First-principles data

Task: estimate the PBE0-D3(BJ)//ωB97X-D3(BJ) result for the gas-phase ligand exchange MoCp2Cl2 + SiH3N(CH3)2 → Mo(N(CH3)2)Cp2Cl + SiH3Cl (remark: not checked against measurements; part of the path wasn't followed, so the barrier may be higher).
Answer: transition-state enthalpy at 298 K (relative to the separated reactants, singlet path, step 2 of 2) 104.0 kJ/mol

Q: What does ωB97M-V//ωB97X-D3(BJ) give for the gas-phase ligand exchange Ru(C2H5)Cp(CO)2 + SiH2I2 → RuCpI(CO)2 + SiH2ICH2CH3 (remark: not checked against measurements; DFT didn't confirm the whole path; part of the path wasn't followed, so the barrier may be higher)?
A: The transition-state enthalpy at 298 K (relative to the separated reactants, singlet path) is 143.8 kJ/mol.

Task: estimate the ωB97M-V//ωB97X-D3(BJ) result for gas-phase ligand exchange between GaH(CH3)2 and AlH3 to form GaH2(CH3) and AlH2(CH3) (remark: not checked against measurements).
Answer: transition-state enthalpy at 298 K (relative to the separated reactants, singlet path, step 2 of 2) -55.5 kJ/mol

Q: What does PBE0-D3(BJ)//ωB97X-D3(BJ) (ωB97X-V for some structures) give for the gas-phase ligand exchange Ru(acac)2(CO)2 + AlH3 → RuH(acac)(CO)2 + AlH2(acac) (acac: acetylacetonate) (remark: not checked against measurements; one step's saddle wasn't found in DFT)?
A: The transition-state enthalpy at 298 K (relative to the separated reactants, singlet path, step 1 of 2) is -46.0 kJ/mol.

Task: estimate the ωB97M-V//ωB97X-D3(BJ) result for the gas-phase ligand exchange Pt(MeCp)(CH3)3 + Al(C2H5)3 → Pt(C2H5)(MeCp)(CH3)2 + Al(C2H5)2(CH3) (remark: not checked against measurements; a lower saddle may exist).
Answer: transition-state enthalpy at 298 K (relative to the separated reactants, singlet path, step 2 of 2) 66.0 kJ/mol

Task: estimate the PBE0-D3(BJ)//ωB97X-D3(BJ) result for the gas-phase ligand exchange Ir(CH2CHCHCH2)Cp + Al(CH3)3 → Ir(CH2CHCHCH2)(CH3) + Al(CH3)2Cp (remark: not checked against measurements).
Answer: transition-state enthalpy at 298 K (relative to the separated reactants, singlet path, step 1 of 2) 78.1 kJ/mol

Task: estimate the r2SCAN-D4//ωB97X-D3(BJ) result for gas-phase ligand exchange between RhF6 and SiH2I2 to form RhF5I and SiH2FI (remark: not checked against measurements; DFT didn't confirm the whole path).
Answer: transition-state enthalpy at 298 K (relative to the separated reactants, quartet path, step 2 of 2) -112.7 kJ/mol

Q: What does r2SCAN-D4//ωB97X-D3(BJ) give for the gas-phase abstraction Ru(CH3)Cp(CO)2 + O → Ru(CH2)Cp(CO)2 + OH (remark: the same calculation in ωB97M-V missed its lab check on activation energies; one step's saddle wasn't found in DFT)?
A: The transition-state enthalpy at 298 K (relative to the separated reactants, triplet path, step 1 of 2) is -45.0 kJ/mol.

Q: What does r2SCAN-D4//ωB97X-D3(BJ) give for the gas-phase silylation Rh(hfac)(CO)2 + SiH2Cl2 → Rh(SiHCl2)(CO)2 + Hhfac (Hhfac: hexafluoroacetylacetone (enol), hfac: hexafluoroacetylacetonate) (remark: not checked against measurements)?
A: The transition-state enthalpy at 298 K (relative to the separated reactants, singlet path, step 2 of 2) is 81.9 kJ/mol.

Q: What does r2SCAN-D4//ωB97X-D3(BJ) give for gas-phase ligand exchange between SiH(OCH3)3 and SiH4 to form SiH2(OCH3)2 and SiH3OCH3 (remark: not checked against measurements; part of the path wasn't followed, so the barrier may be higher)?
A: The transition-state enthalpy at 298 K (relative to the separated reactants, singlet path) is 95.7 kJ/mol.

Task: estimate the PBE0-D3(BJ)//ωB97X-D3(BJ) result for the gas-phase reaction Ru(C2H5)Cp(CO)2 + Si(NH2)(OSiH3)3 → Ru(NHSi(OSiH3)3)Cp(CO)2 + C2H6 (second reactant: a molecular model of an amino group on oxide; surface modeled: silicon oxynitride) (remark: not checked against measurements).
Answer: transition-state enthalpy at 298 K (relative to the separated reactants, singlet path, step 3 of 3) 26.9 kJ/mol

Q: What does PW6B95-D3(BJ)//ωB97X-D3(BJ) give for the gas-phase ligand exchange PtH(MeCp)(CH3)2 + AlH3 → PtH2(MeCp)(CH3) + AlH2(CH3) (remark: not checked against measurements)?
A: The transition-state enthalpy at 298 K (relative to the separated reactants, singlet path, step 1 of 2) is 16.9 kJ/mol.